DFT results

Compound  Case  Theory  Remark  Result
amorphous InGaZnO4  Ga atom (bonded to 4 O at 1.82 to 1.88 Å), defect-free, quenched sample 4  r²SCAN with semicore states  such values missed their lab check; a learned potential made the glass  quadrupole coupling C_Q of ⁷¹Ga 17.8 MHz
amorphous oxide of In and Ga in the atomic ratio 1:1  Ga atom (bonded to 5 O at 1.85 to 2.18 Å), undefected host, quenched structure no. 2  DFT (r2SCAN)  such values missed their lab check; a learned potential made the glass; the sign means little, as η is near 1  quadrupole coupling C_Q of ⁷¹Ga -21.5 MHz; field-gradient asymmetry η 0.90
amorphous oxide of In and Ga in the atomic ratio 1:5  Ga atom (neighbours O at 1.82, 1.84, 2.05 and 2.07 Å; H at 1.68 Å; nearest metal Ga at 2.97 Å; 1.68 Å from the defect) at an O vacancy holding one H (charge -1; as H on metal; the missing O was bonded to 3 Ga; nearest metals Ga at 1.8 Å, Ga at 1.9 Å, Ga at 2.2 Å, Ga at 3.3 Å and Ga at 3.9 Å)  HSE06 on r²SCAN geometries  such values missed their lab check; a learned potential made the glass; metals trap two of the electrons, and in HSE06 such forms are almost never as stable as charge +1  quadrupole coupling C_Q of ⁷¹Ga -17.7 MHz; field-gradient asymmetry η 0.56
non-crystalline In–Ga–Zn oxide with [In]:[Ga]:[Zn] = 1:1:4  Ga atom (bonded to 4 O; 3.79 Å from the defect) at interstitial H (charge -1; as H on metal; nearest metals Zn at 1.7 Å, Zn at 1.8 Å, Zn at 2.4 Å, Zn at 2.6 Å and Zn at 2.6 Å)  HSE06 on r²SCAN geometries  such values missed their lab check; a learned potential made the glass; usually not the lowest form at this charge  quadrupole coupling C_Q of ⁷¹Ga 11.9 MHz
amorphous Ga2O3 (a-Ga2O3)  Ga atom (neighbours O at 1.82, 1.83, 1.88 and 1.96 Å; nearest metal Ga at 3.16 Å; 2.49 Å from the defect) at interstitial H (charge +1; as a hydroxyl; nearest metals Ga at 2.5 Å, Ga at 2.7 Å, Ga at 2.8 Å, Ga at 2.8 Å and Ga at 2.8 Å)  HSE06 on r²SCAN geometries  such values missed their lab check; a learned potential made the glass  quadrupole coupling C_Q of ⁷¹Ga 24.2 MHz; field-gradient asymmetry η 0.84
non-crystalline In–Ga–Zn oxide with [In]:[Ga]:[Zn] = 1:3:2  Ga atom (bonded to 4 O; 2.73 Å from the defect) at interstitial H (charge -1; as a hydroxyl; nearest metals Zn at 2.6 Å, Ga at 2.6 Å, Ga at 2.7 Å, In at 3.3 Å and In at 3.3 Å)  HSE06 on r²SCAN geometries  such values missed their lab check; a learned potential made the glass; metals trap two of the electrons, and in HSE06 such forms are almost never as stable as charge +1; the sign means little, as η is near 1  quadrupole coupling C_Q of ⁷¹Ga 19.0 MHz
non-crystalline In–Ga–Zn oxide with [In]:[Ga]:[Zn] = 2:2:1  Ga atom (bonded to 4 O at 1.83 to 1.88 Å), undefected host, quenched structure no. 6  LAK on r²SCAN geometries  such values missed their lab check; a learned potential made the glass  quadrupole coupling C_Q of ⁷¹Ga -12.7 MHz
non-crystalline In–Ga–Zn oxide with [In]:[Ga]:[Zn] = 1:4:1  Ga atom (bonded to 4 O at 1.82 to 1.93 Å), undefected host, quenched structure no. 1  HSE06 on r²SCAN geometries  such values missed their lab check; a learned potential made the glass  quadrupole coupling C_Q of ⁷¹Ga 10.6 MHz